r²SCAN+D3(BJ)-ATM run on thortveitite-type Sc2Ge2O7, point defect Sn_Ge, on 1 of 6 sublattice sites finished: substitution energy = 1.05 eV
r²SCAN+rVV10 run on Ga3Al3P5As (No. 3), point defect Zn_Al (next to 1 As and 3 P), on 1 of 6 sublattice sites finished: substitution energy = 1.52 eV
optB88-vdW run on MgAuIn (F-43m), Cd substituting for In, 1 in 16 (remark: doubtful: it includes the strain energy of another functional's geometry) finished: substitution energy = 0.18 eV
r²SCAN+rVV10+SOC run on Nb6Mo5Ge (No. 12), point defect W_Mo (site 3 of 3), on 1 of 10 sublattice sites finished: substitution energy = 0.29 eV
PET-MAD-S 1.6 (machine-learned potential) run on L11 PtCu, point defect In_Pt, on 1 of 16 sublattice sites finished: substitution energy = 0.06 eV
PET-OMAD-S (machine-learned potential) run on NbMo3 (P4/mmm), Sn substituting for Nb, 1 in 8 finished: substitution energy = 1.05 eV
DFT (LDA) run on RhIrAl4 (No. 123), point defect Ru_Rh, on 1 of 4 sublattice sites (remark: doubtful: it includes the strain energy of another functional's geometry) finished: substitution energy = 0.51 eV
DFT-PBEsol run on YPd5Ga (No. 123), point defect Cd_Ga, on 1 of 4 sublattice sites finished: substitution energy = 2.10 eV
DFT-HSE06 run on Sc9ZrIn2 (No. 123), point defect Hf_Sc (site 1 of 4), on 1 of 18 sublattice sites finished: substitution energy = -0.01 eV
MACE-MPA-0 (machine-learned potential) run on Ca2Pd (No. 157), point defect Ag_Pd (site 2 of 2), on 1 of 9 sublattice sites finished: substitution energy = 0.84 eV
OFR2 run on AgNCO (No. 148), point defect In_Ag, on 1 of 6 sublattice sites (remark: doubtful: it includes the strain energy of another functional's geometry) finished: substitution energy = 0.01 eV
DFT-PBEsol run on La3Ir8In (No. 8), point defect Ag_Ir (site 2 of 4), on 1 of 24 sublattice sites finished: substitution energy = 0.34 eV
rVV10 run on SnS2 (No. 166), point defect Ca_Sn (site 2 of 2), on 1 of 12 sublattice sites (remark: doubtful: this method may have relaxed the cell to another structure than the given one) finished: substitution energy = -0.61 eV
SevenNet-0 (machine-learned potential) run on LaAlGeO5 (No. 15), point defect N_O (3-fold site), on 1 of 20 sublattice sites finished: substitution energy = 5.47 eV
DFT-HSE06 run on Ru2Al3 (No. 139), point defect In_Ru, on 1 of 10 sublattice sites (remark: doubtful: it includes the strain energy of another functional's geometry) finished: substitution energy = 3.06 eV
DFT (LDA) run on stannite-type Cu2ZnSiTe4, point defect Mo_Si, on 1 of 5 sublattice sites (remark: doubtful: it includes the strain energy of another functional's geometry) finished: substitution energy = 1.79 eV